DFT results

Q: What does HSE12s give for the Cd4MgS3Te2(100) surface (I-4m2) (film 6.5 angstroms in thickness)?
A: The computed minimum direct energy gap is 2.044 eV.

Q: What does DFT-HSE06 give for BiKSTe (R3m)?
A: The computed minimum direct energy gap is 2.060 eV.

Q: What does DFT-PBEsol give for the (010) surface of InGa2Al2P5 (Cm) (5.9 Å film)?
A: The computed minimum direct energy gap is 0.733 eV.

Q: What does GW (G0W0 from r2SCAN) give for the (010) surface of MgCd2O3 (Cc) (10.4 Å film)?
A: The computed minimum direct energy gap is 2.799 eV.